Cs2AsNO6 (space group Pmm2)
functional: DFT (LDA)
mean electron effective mass: 0.79 electron masses

FrI2K (space group R-3m)
functional: DFT (LDA)
mean electron effective mass: 0.31 electron masses

F6MoV (space group R-3)
functional: DFT-r2SCAN
remark: doubtful
mean electron effective mass: 2.44 electron masses

CdPb2S6Sn3 (space group C2/m)
functional: DFT-HSE06
mean electron effective mass: 0.20 electron masses

Na2CdSTe (space group P3m1)
functional: DFT-r2SCAN
mean electron effective mass: 0.16 electron masses

AsBaMg2Sb3Sr3 (space group Cm)
functional: DFT-HSE06
remark: doubtful
mean electron effective mass: 0.34 electron masses

Cu2ZnTiS2Se2 (space group Fmm2)
functional: r²SCAN+SOC
mean electron effective mass: 1.17 electron masses

NbO4Sc (space group I41/a)
functional: r²SCAN+D3(BJ)-ATM
mean electron effective mass: 1.84 electron masses

CdMg4S6Zn (space group P2/m)
functional: DFT-r2SCAN
mean electron effective mass: 0.33 electron masses

As4GaIn4P (space group Imm2)
functional: HISS
mean electron effective mass: 0.06 electron masses

O6PbSb2 (space group C2/m)
functional: DFT-PBEsol
mean electron effective mass: 0.49 electron masses

CaSnWO6 (space group P312)
functional: DFT-HSE06
mean electron effective mass: 0.75 electron masses

CsMgTlF4 (space group I4mm)
functional: AK13
mean electron effective mass: 0.81 electron masses

Ca2CrMoO8 (space group I-4m2)
functional: DFT (LDA)
mean electron effective mass: 1.52 electron masses

BiSe3Si (space group R-3)
functional: rVV10
mean electron effective mass: 0.13 electron masses

AgB2CuO4 (space group C2)
functional: vdW-DF3-opt2
mean electron effective mass: 0.85 electron masses